According to RPBE//r²SCAN+rVV10, the etch step (*Si)3Si• + CH2F2(g) → (*Si)3SiF + CH2F(g) (the dangling bond taking F from CH2F2) on slab of Si(111) whose top-layer atoms are each capped with one H (1.15 nm² supercell) (remark: r2SCAN+rVV10 missed its lab check on barriers; semilocal DFT tends to lower or remove radicals' barriers) has an activation barrier (from the adsorbed state) of 0.88 eV, a transition-state energy (relative to the separated reactants) of 0.97 eV, a reverse barrier (from the adsorbed products) of 1.38 eV and an overall barrier (largest rise from any state to a later one, desorption included) of 0.97 eV.
At the HSE06-D3(BJ)//r²SCAN+rVV10 level, the reaction SiCl4 → SiCl3* + Cl* on dried a-SiO2 substrate with strained Si exposed at the surface and free OH at 1.4 groups/nm² (1.45 nm² surface unit cell) (remark: r2SCAN+rVV10 missed its lab check on barriers; one patch of a glass that a learned potential made; the slab has a lower form) shows an activation barrier (from the adsorbed state) of 1.03 eV and a transition-state energy (relative to the separated reactants) of 0.32 eV.